## CoSnPb [Ima2, no. 46]
SCAN+rVV10 results
remark: doubtful: the cell and its end members may not have kept one structure
energy of mixing from CoSn2 and CoPb2 in the I4/mcm structure: 26.11 meV/atom

## Co2Sn3Pb [Fmm2]
DFT-LDA results
remark: doubtful: the cell and its end members may not have kept one structure
energy of mixing from CoSn2 and CoPb2 in the I4/mcm structure: 11.14 meV/atom